DFT results

At the r2SCAN level, Sr₄Y₄Mn₂Fe₂GaZr₃O₂₄ (Cc, no. 9) shows a maximum local magnetic moment of 3.88 Bohr magnetons, a saturation magnetisation μ_0M_s of 0.00 T and a lowest energy among non-FM spin configurations, referenced to FM of -32.7 meV per magnetic atom. At the r²SCAN+U level, Na₃Co(CO₃)₂Cl (Fd3̄, no. 203) shows a maximum local magnetic moment of 2.65 Bohr magnetons, a saturation magnetisation μ_0M_s of 0.00 T and a lowest energy among non-FM spin configurations, referenced to FM of -3 meV per magnetic atom. At the HSE06 level, La₃Th₉Sb₁₃Te₃ (R3, no. 146) shows a calculated band gap of 0.3 eV. At the r2SCAN level, FeCo₃Ni₃B₃ (P6₃mc, no. 186) shows an atomic volume of 9 Å^3/atom. According to r2SCAN, V₅Ru₂Pt₃ (P2/m, no. 10) has an atomic volume of 14 Å^3/atom. According to r²SCAN+U, Cr2GeO5 (Cc) has a maximum local magnetic moment of 2.38 Bohr magnetons, a saturation magnetisation μ_0M_s of 0.00 T and a lowest energy among non-FM spin configurations, referenced to FM of -25 meV per magnetic atom. According to r2SCAN, Ti₄CoIr (P4₂/mmc, no. 131) has an atomic volume of 15 Å^3/atom. According to r2SCAN, ordered Ba₀.₇₅Sr₀.₂₅MgF₄ (Cm, no. 8) has an atomic volume of 14 Å^3/atom. At the r²SCAN+U+rVV10 level, TiTaF₇ (I4/mmm, no. 139) shows a lowest energy among non-FM spin configurations, referenced to FM of -1 meV per magnetic atom. At the r2SCAN level, GaTa3N6 (C2) shows a total magnetic moment per atom of 0.0 Bohr magnetons per atom. According to r2SCAN, a (1 1 1) slab of Y₂NF₃ (P4₂/mcm, no. 132) has an E_vac − E_VBM of 4.6 eV. At the r²SCAN+U level, Li2V3O5 (P41) shows a shear modulus of 98 GPa and an E of 243 GPa.